DFT results

formula & system & functional & remark & lower bound on the orders of magnitude by which uptake is faster on Ru(0001) than on SiOCH at 150 °C & lower bound on the orders of magnitude by which uptake is faster on Ru(0001) than on SiOCH at 250 °C & lower bound on the orders of magnitude by which uptake is faster on Ru(0001) than on SiOCH at 350 °C & upper limit of log10 of the uptake rate on Ru(0001) over that on SiOCH at 150 °C & upper limit of log10 of the uptake rate on Ru(0001) over that on SiOCH at 250 °C & upper limit of log10 of the uptake rate on Ru(0001) over that on SiOCH at 350 °C \\
\hline
bare Ru(0001) versus methylated amorphous SiO$_{2}$ (a model of SiOCH), with 2.8 Si-CH$_{3}$ and 1.4 OH per nm² & initial uptake of (benzene)(1,3-cyclohexadiene)ruthenium after the inhibitor acetic acid (100 Pa; a layer with a one-molecule gap in each cell wherever it stays, which leaves SiOCH with none), partial pressure of the precursor: 10 Pa & transition-state theory on r²SCAN+rVV10 (no better than guessing on published processes) & this method missed its lab check on sticking probabilities; first steps on ideal surfaces, not a film's selectivity; one patch of a glass that a learned potential made; the limits are for a further step that takes 1 s or no time; the slab may have a lower form; this approach missed its lab check on selectivity; uptake on Ru(0001) is rough; uptake on SiOCH may be too low & -14.3 & -11.3 & -9.3 & -11.8 & -6.8 & -3.4 \\